crystal & system & functional & remark & common logarithm of the zero-point-corrected back-reaction rate in s⁻¹ at 125 °C & common logarithm of the zero-point-corrected back-reaction rate in s⁻¹ at 400 °C \\
\hline
normal O site near the interface of an amorphous SiO$_2$ film on amorphous InGaZnO$_4$ & 3.0 Å into the amorphous SiO2 from interface 2, total charge +1, reaction: O-H → H on another O, sought towards the channel's middle & HISS + transition-state theory with a kT/h prefactor & one path at one site in one model; not checked against measurements & 9.8 & 11.3 \\
a Si dangling bond (backed by three O) near the interface of SiO2 on Si(001) (model 2) & 2.6 Å into the amorphous SiO2 from interface 1, total charge 0, reaction: Si• + H2 → Si-H + H & r²SCAN + transition-state theory with a kT/h prefactor & one path at one site in one model; the products have a lower arrangement; the same calculation in HSE06 missed its lab check & 10.7 & 11.8 \\
a Si dangling bond (backed by three Si) near the interface of Al2O3 on Si(001) & 0.9 Å into the Si from interface 1, the upper (001) face of Si against Al2O3, total charge 0, reaction: Si• + H2O → Si-OH + H & r²SCAN + transition-state theory with a kT/h prefactor & one path at one site in one model; the bonds that change differ from those named; the released atom ends up bonded, not free; not checked against measurements & -10.1 & -0.5 \\
normal O site near the interface of an amorphous Al$_2$O$_3$ film on amorphous InGa$_3$Zn$_2$O$_8$ & 0.8 Å into the amorphous InGa3Zn2O8 from interface 2, total charge +1, reaction: O-H → H on another O, sought towards the channel's middle & r²SCAN + transition-state theory with a kT/h prefactor & one path at one site in one model; an end point may not be fully relaxed; a higher saddle may be missing; not checked against measurements & 6.3 & 9.2 \\